DFT results

Formula; Space group; System; Functional; Result
Zr5Ga2Sb; Fmmm; neutral Ga self-interstitial (Ga_i), 32-atom cell; PBEsol; mean density of states in a window of roughly ±0.4 eV centred on E_F 0.940 states/eV per atom
K3ZrTa2O9; P-3m1; neutral K-site vacancy (V_K) (site 2 of 2), 45-atom cell; HSE06; mean density of states in a window of roughly ±0.4 eV centred on E_F 0.376 states/eV per atom
Hf3Pd4Ge2Si2; C2/m; neutral Pd vacancy, 33-atom cell; vdW-DF-C09; mean density of states in a window of roughly ±0.4 eV centred on E_F 0.352 states/eV per atom
Ti12Al4C7P; P-6m2; far pair; r²SCAN+D3(BJ)-ATM; "mean density of states in a window of roughly ±0.4 eV centred on E_F 0.317 states/eV per atom; defect pairing energy (negative when pairing is favourable) -0.196 eV"